First-principles data

* Ba$_3$MgO$_4$ (R-3c): DFT-r2SCAN ε(0) 29
* ordered CaHf$_{0.5}$Zr$_{0.5}$O$_3$ (P2$_1$/c): DFT-HSE06 ε(0) 33
* Hf3GeO8 (I-42m): DFT-r2SCAN ε(0) 22
* Mg2Hf3Zr2O12 (P-1): DFT-r2SCAN ε(0) 21